Simulation summary

We ran r2SCAN meta-GGA on LiThCu4 (No. 65) and found that its shear modulus is 27 GPa and its Young's modulus is 75 GPa.
We ran r2SCAN meta-GGA on SrTa2As2O9 (No. 166) and found that its shear modulus is 33 GPa and its Young's modulus is 79 GPa.
We ran r2SCAN+rVV10 on KLiCdTe2 (Cmc21) and found that its shear modulus is 9 GPa and its Young's modulus is 25 GPa.
We ran r2SCAN meta-GGA on Zn5I2O12 (No. 148) and found that its shear modulus is 43 GPa and its Young's modulus is 116 GPa.